compound; case; method; R(Al-N) in the transition-state geometry, new bond [angstrom]; R(Al-H) in the transition-state geometry, new bond [angstrom]; R(N-H) in the transition-state geometry, bond broken [angstrom]; lower bound on ν_imag at the transition state [cm^-1]
H/InN(0001̄); reaction AlCH3(g) + H* → AlH(CH3)* (insertion in a surface bond) at a surface N atom, H-covered to 0.75 monolayer, 1.30 nm² periodic surface cell; r2SCAN+rVV10; 1.98; 1.76; 1.44; 1308